Task: estimate the PBEsol result for substitutional tantalum on the aluminum site (site 2 of 2) in D022 NbAl₃ (1 in 27).
Answer: ΔE_sub 1.99 eV

Task: estimate the r2SCAN result for the (100) surface of TlHBr2 [I4/mcm] (3.7 Å film).
Answer: IP 6.67 eV

Q: What does r2SCAN+SOC give for a neutral platinum monovacancy in Nb₆VPt [I4/mmm, tetragonal] (32-atom cell, from the pure elements)?
A: The E_form is 4.26 eV.

Q: What does HSE06 give for the (0001) surface of BaPb₃ [R-3m, rhombohedral] (14.3 Å film) (remark: doubtful)?
A: The near-Fermi-level density of states (DOS, window half-width ≈ 0.2 eV) is 0.418 states/eV per atom.

Task: estimate the PET-OMat-S (machine-learned potential) result for a neutral silver monovacancy (site 2 of 3) in Ca₂Ag₄Zn₃Al [P-4m2, tetragonal] (30-atom cell, from the pure elements).
Answer: E_form 0.69 eV

Q: What does r2SCAN give for BaCaCoN₂ [C2/m, monoclinic]?
A: The near-Fermi-level density of states (DOS, window half-width ≈ 0.4 eV) is 0.421 states/eV per atom, the electron spin polarization in an energy window around E_F is -48.11 % and the maximum spin magnetic moment on a single atom is 1.568 Bohr magnetons.

Task: estimate the PBEsol result for a neutral selenium monovacancy (site 2 of 3) in Hg₃Se₂Te [Pmm2, orthorhombic] (24-atom cell, from the pure elements).
Answer: E_form 1.41 eV

Task: estimate the HISS result for substitutional phosphorus on the sulfur site (site 2 of 3) in MoVS₃Se [Pmm2, orthorhombic] (1 in 12).
Answer: near-Fermi-level density of states (DOS, window half-width ≈ 0.4 eV) 0.280 states/eV per atom